We ran LAK on r2SCAN geometries on a Zn atom (bonded to 4 O; 3.95 Å from the defect) at interstitial H (charge -1; as H on metal; nearest metals In at 1.9 Å, In at 1.9 Å, Zn at 3.5 Å, Zn at 3.5 Å and In at 3.6 Å) in amorphous In-Ga-Zn oxide (In:Ga:Zn = 4:2:3) (remark: such values missed their lab check; a learned potential made the glass; usually not the lowest form at this charge; includes a lasting rearrangement of the glass) and found that its ⁶⁷Zn NMR quadrupolar coupling parameter C_Q is -24.5 MHz. When a Zn atom (bonded to 4 O; 3.21 Å from the defect) at interstitial H (charge -1; as H on metal; nearest metals Ga at 1.6 Å, Zn at 1.8 Å, Ga at 3.0 Å, Zn at 3.2 Å and Ga at 3.3 Å) in low-density a-InGaZnO4 model with ρ = 5.24 g·cm⁻³ is calculated with r²SCAN (remark: such values missed their lab check; a learned potential made the glass; usually not the lowest form at this charge), the ⁶⁷Zn NMR quadrupolar coupling parameter C_Q is -10.5 MHz and the asymmetry parameter of the nuclear quadrupole interaction is 0.59. When a Zn atom (bonded to 4 O; 3.29 Å from the defect) at interstitial H (charge -1; as a hydroxyl; nearest metals Zn at 2.2 Å, In at 2.4 Å, In at 2.6 Å, In at 2.7 Å and Ga at 3.0 Å) in amorphous oxide with a metal composition of In:Ga:Zn = 3:1:2 is calculated with LAK on r2SCAN geometries (remark: such values missed their lab check; a learned potential made the glass; metals trap two of the electrons, and in HSE06 such forms are almost never as stable as charge +1), the ⁶⁷Zn NMR quadrupolar coupling parameter C_Q is 38.4 MHz. We ran HSE06 on r2SCAN geometries on a Zn atom (bonded to 4 O at 1.92 to 2.04 Å) in amorphous oxide with a metal composition of In:Ga:Zn = 1:2:1 (no defects, quench #3) (remark: such values missed their lab check; a learned potential made the glass) and found that its ⁶⁷Zn NMR quadrupolar coupling parameter C_Q is 16.1 MHz. We ran HSE06 on r2SCAN geometries on a Zn atom (neighbours O at 1.95, 2.00 and 2.21 Å; H at 1.58 Å; nearest metal Ga at 3.11 Å; 1.58 Å from the defect) at interstitial H (charge -1; as H on metal; nearest metals Zn at 1.6 Å, Ga at 2.2 Å, Ga at 2.4 Å, Ga at 2.9 Å and Ga at 3.0 Å) in amorphous Ga-Zn oxide (Ga:Zn = 1:1) (remark: such values missed their lab check; a learned potential made the glass; usually not the lowest form at this charge) and found that its ⁶⁷Zn NMR quadrupolar coupling parameter C_Q is 30.0 MHz and its asymmetry parameter of the nuclear quadrupole interaction is 0.85. We ran LAK on r2SCAN geometries on a Zn atom (bonded to 4 O; 2.66 Å from the defect) at interstitial H (charge -1; as H on metal; nearest metals Zn at 1.7 Å, In at 1.9 Å, Zn at 2.7 Å, Ga at 2.9 Å and Zn at 3.4 Å) in amorphous oxide with a metal composition of In:Ga:Zn = 1:1:2 (remark: such values missed their lab check; a learned potential made the glass; usually not the lowest form at this charge; includes a lasting rearrangement of the glass) and found that its ⁶⁷Zn NMR quadrupolar coupling parameter C_Q is 27.4 MHz. When a Zn atom (bonded to 4 O and 1 H; to 4 O without the defect; 2.05 Å from the defect) at interstitial H (charge -1; as H on metal; nearest metals Ga at 1.6 Å, Zn at 2.0 Å, Ga at 2.6 Å, Ga at 2.9 Å and Ga at 3.0 Å) in amorphous In-Ga-Zn oxide (In:Ga:Zn = 1:3:2) is calculated with r²SCAN (remark: such values missed their lab check; a learned potential made the glass; usually not the lowest form at this charge), the ⁶⁷Zn NMR quadrupolar coupling parameter C_Q is 24.1 MHz and the asymmetry parameter of the nuclear quadrupole interaction is 0.13. When a Zn atom (bonded to 5 O; 3.70 Å from the defect) at an O vacancy holding one H (charge -1; as H on metal; the missing O was bonded to 1 In and 3 Zn; nearest metals Zn at 1.5 Å, Zn at 1.7 Å, Zn at 1.8 Å, Zn at 2.6 Å and Zn at 2.9 Å) in amorphous In-Zn oxide (In:Zn = 1:3) is calculated with LAK on r2SCAN geometries (remark: such values missed their lab check; a learned potential made the glass; metals trap two of the electrons, and in HSE06 such forms are almost never as stable as charge +1), the ⁶⁷Zn NMR quadrupolar coupling parameter C_Q is 18.4 MHz. When a Zn atom (bonded to 4 O; 3.58 Å from the defect) at an O vacancy (charge 0; the missing O was bonded to 1 In and 3 Zn; nearest metals Zn at 1.5 Å, Zn at 1.7 Å, In at 1.9 Å, Zn at 2.5 Å and Zn at 3.6 Å) in amorphous oxide with a metal composition of In:Ga:Zn = 1:1:4 is calculated with r²SCAN (remark: such values missed their lab check; a learned potential made the glass), the ⁶⁷Zn NMR quadrupolar coupling parameter C_Q is -19.5 MHz and the asymmetry parameter of the nuclear quadrupole interaction is 0.64. We ran LAK on r2SCAN geometries on a Zn atom (with a share of the trapped electrons; neighbours O at 1.97, 2.04 and 2.07 Å; nearest metal Zn at 2.50 Å; 3.55 Å from the defect) at interstitial H (charge -1; as a hydroxyl; nearest metals Ga at 2.3 Å, Zn at 2.4 Å, Zn at 2.5 Å, Zn at 2.6 Å and Zn at 2.6 Å) in amorphous oxide with a metal composition of In:Ga:Zn = 1:3:6 (remark: such values missed their lab check; a learned potential made the glass; metals trap two of the electrons, and in HSE06 such forms are almost never as stable as charge +1; includes a lasting rearrangement of the glass) and found that its ⁶⁷Zn NMR quadrupolar coupling parameter C_Q is 14.3 MHz and its asymmetry parameter of the nuclear quadrupole interaction is 0.85. We ran r²SCAN on a Zn atom (neighbours O at 1.86, 1.87 and 1.89 Å; nearest metal Zn at 3.18 Å; 2.5 Å from the defect) at interstitial H (charge +1; as a hydroxyl; nearest metals Zn at 2.5 Å, In at 2.6 Å, In at 2.7 Å, In at 2.9 Å and In at 3.2 Å) in amorphous oxide with a metal composition of In:Ga:Zn = 2:1:1 (remark: such values missed their lab check; a learned potential made the glass) and found that its ⁶⁷Zn NMR quadrupolar coupling parameter C_Q is 51.3 MHz and its asymmetry parameter of the nuclear quadrupole interaction is 0.11. When a Zn atom (bonded to 4 O; 3.92 Å from the defect) at an O vacancy holding two H (charge +2; as one H on metal and a hydroxyl; the missing O was bonded to 2 In and 2 Zn; nearest metals In at 2.2 Å, In at 2.6 Å, Zn at 2.7 Å, Zn at 3.0 Å and In at 3.8 Å) in amorphous oxide with a metal composition of In:Ga:Zn = 2:1:2 is calculated with r²SCAN (remark: such values missed their lab check; a learned potential made the glass; the structure isn't a minimum in HSE06), the ⁶⁷Zn NMR quadrupolar coupling parameter C_Q is 21.1 MHz and the asymmetry parameter of the nuclear quadrupole interaction is 0.13. When a Zn atom (bonded to 4 O; 3.27 Å from the defect) at interstitial H (charge +1; as a hydroxyl; nearest metals Zn at 2.5 Å, Zn at 2.5 Å, Zn at 2.7 Å, Zn at 2.9 Å and Zn at 3.2 Å) in Ga-Zn-O in the amorphous phase (Ga:Zn at. ratio 1:2) is calculated with HSE06 on r2SCAN geometries (remark: such values missed their lab check; a learned potential made the glass; includes a lasting rearrangement of the glass), the ⁶⁷Zn NMR quadrupolar coupling parameter C_Q is -34.2 MHz. We ran LAK on r2SCAN geometries on a Zn atom (bonded to 4 O; 3.27 Å from the defect) at an O vacancy holding one H (charge -1; as H on metal; the missing O was bonded to 4 In; nearest metals In at 1.7 Å, In at 2.2 Å, In at 2.3 Å, In at 2.6 Å and In at 3.7 Å) in amorphous oxide with a metal composition of In:Ga:Zn = 5:1:6 (remark: such values missed their lab check; a learned potential made the glass; it may ionize in a larger cell; metals trap two of the electrons, and in HSE06 such forms are almost never as stable as charge +1) and found that its ⁶⁷Zn NMR quadrupolar coupling parameter C_Q is -19.0 MHz. We ran r²SCAN on a Zn atom (bonded to 4 O at 1.97 to 2.04 Å) in amorphous oxide with a metal composition of In:Ga:Zn = 2:2:1 (no defects, quench #5) (remark: such values missed their lab check; a learned potential made the glass) and found that its ⁶⁷Zn NMR quadrupolar coupling parameter C_Q is -11.2 MHz and its asymmetry parameter of the nuclear quadrupole interaction is 0.52. When a Zn atom (bonded to 5 O; 3.42 Å from the defect) at an O vacancy holding one H (charge -1; as H on metal; the missing O was bonded to 1 In, 1 Ga and 2 Zn; nearest metals In at 1.9 Å, Ga at 1.9 Å, Zn at 2.4 Å, Zn at 2.4 Å and Zn at 3.4 Å) in amorphous oxide with a metal composition of In:Ga:Zn = 2:1:3 is calculated with LAK on r2SCAN geometries (remark: such values missed their lab check; a learned potential made the glass; it may ionize in a larger cell; metals trap two of the electrons, and in HSE06 such forms are almost never as stable as charge +1), the ⁶⁷Zn NMR quadrupolar coupling parameter C_Q is -23.0 MHz.